DFT results

r2SCAN+rVV10 gives HgCdS2 in I-42d a ρ of 6.19 g cm⁻³, a ΔE vs. competing phases of 26 meV per atom and a cohesive energy of 2.54 eV atom⁻¹.

r2SCAN+U predicts that Ruddlesden-Popper Fe₂Sr₃O₇ has an incompressibility of 139 GPa.

band alignment in G0W0 (on r2SCAN's bands) gives the (0001) face of In₃AgCs₂F₁₂ in No. 166 (remark: the crystal distorts in a learned potential) a G₀W₀ ionization energy (IE) of the lowest-energy facet of 7.76 eV and an electron affinity χ at the G_0W_0 level of 1.95 eV.

r2SCAN+U gives AgKO in No. 139 a magnetic moment per atom of 0.0 μB/atom.

r2SCAN, against HSE06's band edges predicts that Ca in an interstitial position (Caᵢ) in thortveitite-type yttrium pyrosilicate has a donor level below the CBM of 0.46 eV and a deepest defect transition level, from the nearer of the VBM and CBM of 1.76 eV.

r2SCAN+rVV10 predicts that AuB₂₆N₂₇ in No. 8 has a mean atomic volume of 9 Å3/atom.

HSE06 predicts that InCu₂BS₄ in No. 82 has a calculated minimum vertical gap between the valence and conduction bands of 2.50 eV, a calculated energy gap including spin-orbit interaction of 2.45 eV, a ρ of 4.47 g cm⁻³ and a ΔE vs. competing phases of 23 meV per atom.

r2SCAN predicts that the (100) face of Cd₄Au₂Ac in No. 139 has a WF of 3.1 eV.

r2SCAN predicts that the (001) face of NbZn₃₅O₃₆ in No. 8 has a γ_surf of 1.0 J/m².

r2SCAN gives a neutral O vacancy in Y4Al2O9 in P21/c (O-rich) a defect formation enthalpy ΔH_f of 6.1 eV.

r2SCAN gives AlFe₂ in No. 164 a largest atomic magnetic moment of 2.70 μB, a saturation magnetization of 1.51 T, a spin polarization ratio at the Fermi energy (absolute value) of 61 % and a magnetic energy difference ΔE = E_other − E_FM (lowest-energy other order) of 39.8 meV per magnetic atom.

the study of doping limits (r2SCAN+rVV10, against HSE06's band edges) predicts that SnCdCu₂Se₂S₂ in No. 5 has an E_C − E_F at the n-type doping limit of 0.24 eV and a VBM-referenced Fermi energy at the hole-doping limit of 0.07 eV.

r2SCAN predicts that Nb₄Zr₁₂C₁₆N in No. 160 (treated as non-magnetic) has a calculated electronic band gap of 0.0 eV.

r2SCAN predicts that the (011) surface of Pd3Au13 in Amm2 has a γ_surf of 1.1 J/m².

HSE06 gives B1 barium monoxide a calculated minimum vertical gap between the valence and conduction bands of 3.32 eV. When it is measured, the smallest direct gap is 3.98 eV (NaCl type, single crystal, 2 K, direct gap at X point).

r2SCAN+rVV10 gives Ni₂Te₄Br in No. 166 an energy cost of exfoliation per unit area (ΔE_exf) of 33.6 meV/Å^2 and an exfoliation energy without dispersion correction of 12.83 meV/Å^2.

r2SCAN predicts that the (112̄3) face of Hf₃O in No. 167 has a r2SCAN-calculated hydrogen adsorption energy ΔE_H of -1.35 eV.

r2SCAN gives PrPdIn in P-62m a mean atomic volume of 24 Å3/atom.

HSEsol predicts that Rh₂BaSi₉ in No. 15 has a mean atomic volume of 17 Å3/atom.

r2SCAN predicts that La3CSb in P63/mmc has an incompressibility of 45 GPa.

r2SCAN gives InCu₂Hf₂ in No. 136 (remark: the magnetic order is undecided) a largest atomic magnetic moment of 0.11 μB, a saturation magnetization of 0.06 T, a spin polarization ratio at the Fermi energy (absolute value) of 20 % and a magnetic energy difference ΔE = E_other − E_FM (lowest-energy other order) of 2 meV per magnetic atom.

r2SCAN gives Na in an interstitial position (Naᵢ) in RuMgO₄ in No. 13 (remark: with one Mg atom pushed out of its site) a ΔV_rel(Na_i) of 16.5 Å³.

r2SCAN gives Ag2GeSeS2 in Cmc21 a mean atomic volume of 24 Å3/atom.

RPBE gives the (010) surface of Fe5Co in Cmmm (slab: large) a H adsorption energy (RPBE) of -0.57 eV, a N adsorption energy (RPBE) of -0.90 eV and a RPBE adsorption energy difference E_ads(H) − E_ads(N) of 0.34 eV.

r2SCAN predicts that SnNi₂₃Co₈ in No. 123 has an enthalpy of formation of 0.0 eV atom⁻¹.

HSE06 predicts that monoclinic indium niobate has a calculated electronic band gap of 4.8 eV.

r2SCAN predicts that VMg₇Ag₂₄F₄₈ in No. 2 has a shear modulus of 15 GPa and a Young's modulus of 42 GPa.

r2SCAN predicts that ReTa₁₇Li₁₈O₃₆ in No. 38 (remark: the magnetic order is undecided) has a magnetic moment per atom of 0.0 μB/atom.

r2SCAN+U predicts that CaMnTeO6 in P312 has a calculated electronic band gap of 3.0 eV.

r2SCAN+rVV10 predicts that TiZrTe₃ in No. 11 (remark: the magnetic order is undecided) has a magnetic moment per atom of 0.0 μB/atom.

r2SCAN predicts that tetragonal CuZr₂ has an elongation of the Wulff shape of 1.02, a flatness of the crystal's equilibrium form of 1, a percentage area of the main crystallographic form in the equilibrium habit of 45.2 %, a Wulff-averaged surface energy of 1.84 J/m², a ΔE_f (5 nm particle) of 0.151 eV atom⁻¹ and a Wadell sphericity of the Wulff polyhedron of 0.95.

r2SCAN predicts that Pt₅CoFe₂ in No. 123 has a largest atomic magnetic moment of 3.50 μB, a saturation magnetization of 1.10 T, a spin polarization ratio at the Fermi energy (absolute value) of 30 % and a magnetic energy difference ΔE = E_other − E_FM (lowest-energy other order) of 32 meV per magnetic atom.